Simulation summary

Within r2SCAN, Ga4Cl7 in R-3m (at 4 GPa) is found to have a volume of 22.9 Å³/atom.